Calculated properties

| Compound | Symmetry | Functional | Remark | Energy relative to the I4/m phase [meV atom⁻¹] |
|---|---|---|---|---|
| SnS2 | P63/mmc | r²SCAN+D3(BJ) | doubtful: it includes the strain energy of another functional's geometry | 213.0 |
| Sr₂ZrTiO₆ | P4mm | GGA-PBEsol | - | 32.84 |